DFT results

Task: estimate the optB86b-vdW on r²SCAN geometries result for Sb diffusion by exchange with a vacancy in Ir (space group Fm-3m, cubic) (on Ir's site, paired with a vacancy of Ir) (remark: not checked against measurements).
Answer: 3D migration barrier 2.62 eV, maximum saddle-point energy of the dopant-moving jumps, with the lowest dopant–vacancy pair as zero 0.72 eV and Eb(solute–vacancy), with Eb > 0 for attraction 0.61 eV

Q: What does r²SCAN+rVV10 give for a shorted capacitor of polar (Pca21) Hf0.5Zr0.5O2 (001) on Ti-ended TiN(111) and under Nb-ended NbN(111) (8 cation planes thick, ordered alloy, rock-salt TiN and rock-salt NbN strained to fit the film, abrupt single-domain model, polarization counted from cubic fluorite, at the bottom electrode) (remark: this method missed its lab check; an electrode reconstructed; electrons in the film probably pin an interface's barrier; includes any change in the interface's bonding)?
A: The change in the interfacial barrier EC − EF on ferroelectric switching (P away from minus toward the electrode) is 0.47 eV.

Task: estimate the LAK on r²SCAN geometries result for a Ga atom (bonded to 4 O at 1.81 to 1.87 Å) (the lower in coupling of 2 such) in a-In–Ga–Zn–O with cation ratio In:Ga:Zn = 1:4:1 (defect-free, quenched sample 5) (remark: such values missed their lab check; a learned potential made the glass).
Answer: NQCC C_Q for Ga-71 -19.9 MHz

Task: estimate the PBEsol result for a random distribution of interstitial carbon in CoSi2 (space group Fm-3m, cubic) (5.8 per 100 lattice sites, begun on the site that a DFT search chose) (remark: the interstitials may not be on their most stable site).
Answer: typical nearest-neighbor distance d(C–C) 3.88 Å, typical interatomic distance from carbon to the closest cobalt atom 1.83 Å, typical interatomic distance from carbon to the closest silicon atom 1.78 Å, typical nearest-neighbor distance d(Co–Co) 3.69 Å, typical interatomic distance from cobalt to the closest silicon atom 2.25 Å and typical nearest-neighbor distance d(Si–Si) 2.58 Å

Task: estimate the r²SCAN+rVV10 result for antipolar orthorhombic Pbca ZrO2 with a sodium cation fraction of 6.25% and a compensating oxygen-vacancy concentration of 4.69% of O sites (stress-free, one quasi-random Zr30Na2O61 cell) (remark: not checked against measurements).
Answer: computed band gap (counting any defect levels) 4.15 eV

Task: estimate the DD-PBE0 on HSE06 geometries result for Sb on the N site in 2H-AlN (charge +2, spin 1, about Cs symmetry, nucleus: N with 4 Al at 1.87 to 1.90 Å, 3.04 Å from the atom with the most spin).
Answer: ¹⁴N isotropic hyperfine coupling constant 4.65 MHz, nitrogen-14 anisotropic hyperfine parameter (A∥ − a)/2 1.77 MHz, e²Qq/h (¹⁴N) 0.44 MHz and local spin population from Voronoi analysis 0.067 electrons

Task: estimate the PBEsol on HSE06 geometries result for Ag on the Si site in zinc-blende SiC (3C polytype, charge 0, spin 3/2, about Td symmetry, nucleus: Si with 4 C at 1.85 to 1.89 Å, 3.12 Å from the atom with the most spin, mean of 12 alike) (remark: the isotropic part lacks core polarization).
Answer: Fermi-contact hyperfine coupling a for silicon-29 3.48 MHz and anisotropic ²⁹Si hyperfine constant b (A∥ = a + 2b) -0.26 MHz

Q: What does RPBE//r²SCAN+rVV10 give for the etch step SOCl2(g) → 2 Cl (each on 1 In) + SO (on 1 In and 1 P) (SOCl2 breaking its S-Cl bond) on InP(110) at zero adsorbate coverage (1.47 nm² cell) (remark: not checked against measurements)?
A: The adsorption energy before reaction (negative if bound) is 0.23 eV and the reaction energy referenced to the separated reactants is -1.27 eV.